Calculated properties

hybrid DFT (HSE06) predicts that monoclinic Sr2As5P (Cm) (remark: doubtful: it includes the strain energy of another functional's geometry) has an energy of mixing from SrP3 and SrAs3 in the C2/m structure of 8.587 meV/atom.